Simulation summary

HSE06 run on wurtzite ZnO with Na on 8.33% of the cation sites and compensating vacancies on 4.17% of the O sites, stress-free, one quasi-random Zn44Na4O46 cell (remark: not checked against measurements) finished: lattice constant a = 3.284 Å, lattice constant c = 5.267 Å
r2SCAN run on Be-doped layered hexagonal ZnO (8.33% of cation sites, layers held flat), Zn₄₄Be₄O₄₈ SQS supercell, one configuration, coherent with wurtzite (0001) at -1% biaxial strain (remark: not checked against measurements) finished: lattice constant a = 3.156 Å, lattice constant c = 5.141 Å
r2SCAN run on Y-doped wurtzite ZnO with Y on 4.17% of cation sites and charge-compensating vacancies on 2.08% of cation sites, stress-free, Zn₄₅Y₂O₄₈ SQS supercell, one configuration (remark: not checked against measurements) finished: lattice constant a = 3.253 Å, lattice constant c = 5.199 Å
LDA run on AlN in the NaCl (B1) structure containing 8.33% zinc and 8.33% germanium on the metal sites, stress-free, Al₄₀Zn₄Ge₄N₄₈ SQS supercell, one configuration (remark: not checked against measurements) finished: lattice constant a = 4.046 Å
PBEsol run on BaZrO₃ perovskite with 2 In on Zr sites and 1 oxygen vacancy per 8 f.u., lowest-energy configuration found, zero stress, Pmm2, pseudocubic axes a ≤ b ≤ c (remark: not checked against measurements) finished: lattice constant a = 4.170 Å, lattice constant b = 4.180 Å, lattice constant c = 4.187 Å, volume per formula unit = 72.99 Å³, mean bond angle at the anions that join octahedra = 170.3 degrees
PBEsol run on rock salt Al0.75Sc0.25N with P on 4.17% of the anion sites, stress-free, Al₃₆Sc₁₂P₂N₄₆ SQS supercell, one configuration (remark: not checked against measurements) finished: lattice constant a = 4.220 Å
PBEsol run on zinc blende Zn0.67Mg0.33O with uncompensated vacancies on 4.17% of the O sites, stress-free, Zn₃₂Mg₁₆O₄₆ SQS supercell, one configuration (remark: not checked against measurements) finished: lattice constant a = 4.525 Å
r2SCAN run on Ca-doped wurtzite ZnS with Ca on 33.3% of cation sites, stress-free, Zn₃₂Ca₁₆S₄₈ SQS supercell, one configuration (remark: not checked against measurements) finished: lattice constant a = 4.064 Å, lattice constant c = 6.305 Å
PBEsol run on ZnO in the NaCl (B1) structure containing 16.7% lithium and 16.7% gallium on the metal sites, stress-free, Zn₃₂Li₈Ga₈O₄₈ SQS supercell, one configuration (remark: not checked against measurements) finished: lattice constant a = 4.226 Å
LDA run on layered hexagonal phase of Al₀.₇₅Sc₀.₂₅N containing magnesium at 8.33% and hafnium at 8.33% of the cation sites, constrained to stay flat, stress-free, Al₂₈Sc₁₂Hf₄Mg₄N₄₈ SQS supercell, one configuration (remark: not checked against measurements) finished: lattice constant a = 3.433 Å, lattice constant c = 4.271 Å
r2SCAN run on sphalerite-type ZnO with Li and In occupying 16.7% and 16.7% of the cation sublattice, respectively, stress-free, Zn₃₂Li₈In₈O₄₈ SQS supercell, one configuration (remark: not checked against measurements) finished: lattice constant a = 4.598 Å
LDA run on layered hexagonal phase of AlN containing lithium at 12.5% and hafnium at 25% of the cation sites, constrained to stay flat, stress-free, Al₃₀Hf₁₂Li₆N₄₈ SQS supercell, one configuration (remark: not checked against measurements) finished: lattice constant a = 3.425 Å, lattice constant c = 4.226 Å
r2SCAN run on Hf₀.₅Zr₀.₅O₂:(Sr,Ta) in the polar Pca2₁ phase, on 3.12% and 6.25% of cation sites respectively, stress-free, Zr₁₅Hf₁₄Ta₂SrO₆₄ SQS supercell, one configuration (remark: not checked against measurements) finished: lattice constant a = 5.277 Å, lattice constant b = 5.058 Å, lattice constant c = 5.089 Å
r2SCAN run on rock salt Zn0.67Mg0.33O with Al on 12.5% of the cation sites and compensating vacancies on 6.25% of the cation sites, stress-free, one quasi-random Zn23Mg16Al6O48 cell (remark: not checked against measurements) finished: lattice constant a = 4.208 Å
PBEsol run on sphalerite-type GaN with Mg and Sn occupying 8.33% and 8.33% of the cation sublattice, respectively, stress-free, Ga₄₀Mg₄Sn₄N₄₈ SQS supercell, one configuration (remark: not checked against measurements) finished: lattice constant a = 4.551 Å
r2SCAN+rVV10 run on layered hexagonal (held flat) AlN with Mg on 16.7% of the cation sites and Ti on 16.7% of the cation sites, clamped to the wurtzite phase's (0001) plane at -3% biaxial strain, one quasi-random Al32Mg8Ti8N48 cell (remark: not checked against measurements) finished: lattice constant a = 3.090 Å, lattice constant c = 4.572 Å
LDA run on Hf₀.₅Zr₀.₅O₂:(Y,V) in the polar Pca2₁ phase, on 9.38% and 9.38% of cation sites respectively, stress-free, Hf₁₃Zr₁₃Y₃V₃O₆₄ SQS supercell, one configuration (remark: not checked against measurements; the polar phase is strongly distorted) finished: lattice constant a = 5.233 Å, lattice constant b = 4.990 Å, lattice constant c = 5.037 Å
r2SCAN+rVV10 run on layered hexagonal (held flat) AlN with Ca on 8.33% of the cation sites and Ti on 8.33% of the cation sites, clamped to the wurtzite phase's (0001) plane at -1% biaxial strain, one quasi-random Al40Ca4Ti4N48 cell (remark: not checked against measurements) finished: lattice constant a = 3.148 Å, lattice constant c = 4.528 Å
PBEsol run on rutile TiO₂ with 4 Sb_Ti + 1 V_Ti per 12 f.u., lowest arrangement found, stress-free, space group Pmm2, the ideal rutile cell's axes a ≤ b (remark: not checked against measurements; the rutile cell can't hold a distortion that may lower it; its symmetry isn't settled) finished: lattice constant a = 4.634 Å, lattice constant b = 4.634 Å, lattice constant c = 3.022 Å, volume per formula unit = 32.45 Å³, largest deviation of a cell angle from 90° = 0.3 degrees
PBEsol run on perovskite BaZrO3 with 1 Ge for Zr in 8 formula units, stress-free, space group C2/m, pseudocubic axes a ≤ b ≤ c (remark: not checked against measurements; its symmetry isn't settled) finished: lattice constant a = 4.140 Å, lattice constant b = 4.148 Å, lattice constant c = 4.148 Å, volume per formula unit = 71.24 Å³, mean bond angle at the anions that join octahedra = 173.7 degrees, largest deviation of a cell angle from 90° = 0.1 degrees
r2SCAN+rVV10 run on layered hexagonal (held flat) AlN with Y on 25% of the cation sites, with the dopants filling adjacent basal planes in turn, stress-free, Al36Y12N48 cell (remark: not checked against measurements) finished: lattice constant a = 3.587 Å, lattice constant c = 4.266 Å
r2SCAN+rVV10 run on (Nd, H) co-doped rutile TiO₂ (1 Ti-site Nd and 1 interstitial H in 16 f.u.), most stable configuration found, cell and ions fully relaxed, P1 symmetry, ideal rutile axes (a ≤ b) (remark: not checked against measurements; the rutile cell is partly reconstructed; the rutile cell can't hold a distortion that may lower it) finished: lattice constant a = 4.590 Å, lattice constant b = 4.665 Å, lattice constant c = 3.009 Å, volume per formula unit = 32.22 Å³, largest deviation of a cell angle from 90° = 1.0 degrees
PBEsol run on rutile TiO2 with 2 Al for Ti and 1 O vacancy in 8 formula units, lowest arrangement found, (101) film strained 50% of the way to the lattice of MoO2, space group P1, the ideal rutile cell's axes (remark: not checked against measurements; the film keeps a shear from its dopants' order) finished: lattice constant a = 4.577 Å, lattice constant b = 4.698 Å, lattice constant c = 2.927 Å
LDA run on HfO₂:(La,V) in the polar Pca2₁ phase, on 3.12% and 3.12% of cation sites respectively, stress-free, Hf₃₀LaVO₆₄ SQS supercell, one configuration (remark: not checked against measurements) finished: lattice constant a = 5.202 Å, lattice constant b = 4.990 Å, lattice constant c = 5.014 Å